Simulation summary

r2SCAN gives BaAl(BO3)F2 in P63/m (at 300 K) a phonon thermal conductivity in the a direction inside one 100 nm grain of 2.6 W/m-K, a b-axis lattice thermal conductivity of a single 100 nm grain of 2.6 W/m-K and a c-axis lattice thermal conductivity of a single 100 nm grain of 1.9 W/m-K.
r2SCAN predicts that BaPr2MnS5 in I4/mcm (at 300 K) has a phonon thermal conductivity in the a direction inside one 100 nm grain of 1.1 W/m-K, a b-axis lattice thermal conductivity of a single 100 nm grain of 1.1 W/m-K and a c-axis lattice thermal conductivity of a single 100 nm grain of 0.94 W/m-K.
r2SCAN predicts that Na3BiO4 in P2/c (at 600 kelvin) has a phonon thermal conductivity in the a direction inside one 100 nm grain of 1.4 W/m-K, a b-axis lattice thermal conductivity of a single 100 nm grain of 1.1 W/m-K and a c-axis lattice thermal conductivity of a single 100 nm grain of 1.6 W/m-K.
r²SCAN+U predicts that La2MnGaO6 in P21/c (at 300 kelvin) has a phonon thermal conductivity in the a direction inside one 100 nm grain of 3.3 W/m-K, a b-axis lattice thermal conductivity of a single 100 nm grain of 3.1 W/m-K and a c-axis lattice thermal conductivity of a single 100 nm grain of 2.9 W/m-K.
r2SCAN gives SrCaSn2O6 in Pmn21 (at 300 kelvin) a phonon thermal conductivity in the a direction inside one 100 nm grain of 3.3 W/m-K, a b-axis lattice thermal conductivity of a single 100 nm grain of 3.4 W/m-K and a c-axis lattice thermal conductivity of a single 100 nm grain of 3.3 W/m-K.
r2SCAN gives AgScSe2 in P212121 (at 300 kelvin) a phonon thermal conductivity in the a direction inside one 100 nm grain of 0.79 W/m-K, a b-axis lattice thermal conductivity of a single 100 nm grain of 0.58 W/m-K and a c-axis lattice thermal conductivity of a single 100 nm grain of 0.75 W/m-K.
r2SCAN gives CaZnPF in P4/nmm (at 600 K) a phonon thermal conductivity in the a direction inside one 100 nm grain of 2.5 W/m-K, a b-axis lattice thermal conductivity of a single 100 nm grain of 2.5 W/m-K and a c-axis lattice thermal conductivity of a single 100 nm grain of 1.1 W/m-K.
r²SCAN+rVV10 predicts that Mn2TeS6 in C2/m (at 300 K) has a phonon thermal conductivity in the a direction inside one 100 nm grain of 2.7 W/m-K, a b-axis lattice thermal conductivity of a single 100 nm grain of 11 W/m-K and a c-axis lattice thermal conductivity of a single 100 nm grain of 2.7 W/m-K.
r²SCAN+rVV10 gives Ba2GaSbS5 in Pnma (at 600 kelvin) a phonon thermal conductivity in the a direction inside one 100 nm grain of 0.68 W/m-K, a b-axis lattice thermal conductivity of a single 100 nm grain of 0.70 W/m-K and a c-axis lattice thermal conductivity of a single 100 nm grain of 0.66 W/m-K.
r2SCAN gives ZnAl2SeS3 in P1 (at 300 kelvin) a phonon thermal conductivity in the a direction inside one 100 nm grain of 4.5 W/m-K, a b-axis lattice thermal conductivity of a single 100 nm grain of 4.6 W/m-K and a c-axis lattice thermal conductivity of a single 100 nm grain of 5.2 W/m-K.
r2SCAN gives beta-cerium disulfide (at 600 kelvin) a phonon thermal conductivity in the a direction inside one 100 nm grain of 1.3 W/m-K, a b-axis lattice thermal conductivity of a single 100 nm grain of 1.0 W/m-K and a c-axis lattice thermal conductivity of a single 100 nm grain of 1.4 W/m-K.
r²SCAN+rVV10 gives Mg2GeSe4 in I-42m (at 300 kelvin) a phonon thermal conductivity in the a direction inside one 100 nm grain of 2.3 W/m-K, a b-axis lattice thermal conductivity of a single 100 nm grain of 2.3 W/m-K and a c-axis lattice thermal conductivity of a single 100 nm grain of 3.3 W/m-K.
r2SCAN gives LaYO2(O2) in Cm (at 300 kelvin) a phonon thermal conductivity in the a direction inside one 100 nm grain of 6.5 W/m-K, a b-axis lattice thermal conductivity of a single 100 nm grain of 5.8 W/m-K and a c-axis lattice thermal conductivity of a single 100 nm grain of 4.2 W/m-K.
r2SCAN gives InSiP3 in Pnma (at 600 kelvin) a phonon thermal conductivity in the a direction inside one 100 nm grain of 1.5 W/m-K, a b-axis lattice thermal conductivity of a single 100 nm grain of 2.1 W/m-K and a c-axis lattice thermal conductivity of a single 100 nm grain of 0.75 W/m-K.
r2SCAN predicts that Ho2Cu(SO4)2(TeO3)2 in P-1 (at 300 kelvin) has a phonon thermal conductivity in the a direction inside one 100 nm grain of 2.2 W/m-K, a b-axis lattice thermal conductivity of a single 100 nm grain of 1.4 W/m-K and a c-axis lattice thermal conductivity of a single 100 nm grain of 1.5 W/m-K.
r2SCAN gives Sc3ZrO6 in P21/m (at 300 K) (remark: metallic, and in good metals electrons carry most of the heat; the lattice part leaves out scattering by electrons, so may be too high) a phonon thermal conductivity in the a direction inside one 100 nm grain of 4.5 W/m-K, a b-axis lattice thermal conductivity of a single 100 nm grain of 10 W/m-K and a c-axis lattice thermal conductivity of a single 100 nm grain of 5.6 W/m-K.
r²SCAN+rVV10 gives YH2Br in P-3m1 (at 300 kelvin) a phonon thermal conductivity in the a direction inside one 100 nm grain of 8.9 W/m-K, a b-axis lattice thermal conductivity of a single 100 nm grain of 8.9 W/m-K and a c-axis lattice thermal conductivity of a single 100 nm grain of 0.71 W/m-K.
r2SCAN gives NiAl2S4 in P4122 (at 300 K) a phonon thermal conductivity in the a direction inside one 100 nm grain of 5.3 W/m-K, a b-axis lattice thermal conductivity of a single 100 nm grain of 5.3 W/m-K and a c-axis lattice thermal conductivity of a single 100 nm grain of 5.6 W/m-K.
r2SCAN predicts that YWN3 in C2/c (at 300 kelvin) has a phonon thermal conductivity in the a direction inside one 100 nm grain of 4.1 W/m-K, a b-axis lattice thermal conductivity of a single 100 nm grain of 3.1 W/m-K and a c-axis lattice thermal conductivity of a single 100 nm grain of 6.7 W/m-K.
r2SCAN gives Cd4ZnS5 in R3m (at 300 kelvin) a phonon thermal conductivity in the a direction inside one 100 nm grain of 4.2 W/m-K, a b-axis lattice thermal conductivity of a single 100 nm grain of 4.2 W/m-K and a c-axis lattice thermal conductivity of a single 100 nm grain of 2.7 W/m-K.
r2SCAN gives Sr2B2O5 in P21/c (at 300 K) a phonon thermal conductivity in the a direction inside one 100 nm grain of 1.9 W/m-K, a b-axis lattice thermal conductivity of a single 100 nm grain of 1.8 W/m-K and a c-axis lattice thermal conductivity of a single 100 nm grain of 1.5 W/m-K.
r2SCAN predicts that Ca4TaN4 in P-1 (at 600 kelvin) has a phonon thermal conductivity in the a direction inside one 100 nm grain of 2.2 W/m-K, a b-axis lattice thermal conductivity of a single 100 nm grain of 2.1 W/m-K and a c-axis lattice thermal conductivity of a single 100 nm grain of 1.9 W/m-K.
r2SCAN predicts that Al2S3 (aluminum sulfide) in Cc (at 300 kelvin) has a phonon thermal conductivity in the a direction inside one 100 nm grain of 7.2 W/m-K, a b-axis lattice thermal conductivity of a single 100 nm grain of 5.6 W/m-K and a c-axis lattice thermal conductivity of a single 100 nm grain of 7.7 W/m-K.
r²SCAN+rVV10 predicts that Mn2PS6 in P-31m (at 300 kelvin) has a phonon thermal conductivity in the a direction inside one 100 nm grain of 27 W/m-K, a b-axis lattice thermal conductivity of a single 100 nm grain of 27 W/m-K and a c-axis lattice thermal conductivity of a single 100 nm grain of 1.2 W/m-K.
r2SCAN gives Lu2Ti2O7 in C2/m (at 600 K) a phonon thermal conductivity in the a direction inside one 100 nm grain of 2.7 W/m-K, a b-axis lattice thermal conductivity of a single 100 nm grain of 2.1 W/m-K and a c-axis lattice thermal conductivity of a single 100 nm grain of 2.2 W/m-K.
r2SCAN predicts that K2Li14Pb3O14 in Immm (at 300 kelvin) has a phonon thermal conductivity in the a direction inside one 100 nm grain of 1.8 W/m-K, a b-axis lattice thermal conductivity of a single 100 nm grain of 1.6 W/m-K and a c-axis lattice thermal conductivity of a single 100 nm grain of 1.6 W/m-K.
r2SCAN gives Gd2MoO6 in I41/acd (at 300 kelvin) a phonon thermal conductivity in the a direction inside one 100 nm grain of 3.1 W/m-K, a b-axis lattice thermal conductivity of a single 100 nm grain of 3.1 W/m-K and a c-axis lattice thermal conductivity of a single 100 nm grain of 1.5 W/m-K.
r2SCAN gives Ta2Ni3S8 in Pbam (at 300 K) a phonon thermal conductivity in the a direction inside one 100 nm grain of 2.5 W/m-K, a b-axis lattice thermal conductivity of a single 100 nm grain of 1.8 W/m-K and a c-axis lattice thermal conductivity of a single 100 nm grain of 21 W/m-K.
r²SCAN+U gives LiVP2O7 (lithium vanadium pyrophosphate) in P21 (at 600 kelvin) a phonon thermal conductivity in the a direction inside one 100 nm grain of 2.5 W/m-K, a b-axis lattice thermal conductivity of a single 100 nm grain of 2.2 W/m-K and a c-axis lattice thermal conductivity of a single 100 nm grain of 2.1 W/m-K.
r2SCAN predicts that Dy4B6O15 in C2/c (at 600 kelvin) has a phonon thermal conductivity in the a direction inside one 100 nm grain of 2.1 W/m-K, a b-axis lattice thermal conductivity of a single 100 nm grain of 2.7 W/m-K and a c-axis lattice thermal conductivity of a single 100 nm grain of 2.3 W/m-K.
r²SCAN+U gives Sr3Ni2O6 in R-3c (at 300 kelvin) a phonon thermal conductivity in the a direction inside one 100 nm grain of 3.1 W/m-K, a b-axis lattice thermal conductivity of a single 100 nm grain of 3.1 W/m-K and a c-axis lattice thermal conductivity of a single 100 nm grain of 4.0 W/m-K.
r2SCAN predicts that MnInAlS4 in I-4 (at 600 kelvin) has a phonon thermal conductivity in the a direction inside one 100 nm grain of 2.0 W/m-K, a b-axis lattice thermal conductivity of a single 100 nm grain of 2.0 W/m-K and a c-axis lattice thermal conductivity of a single 100 nm grain of 2.3 W/m-K.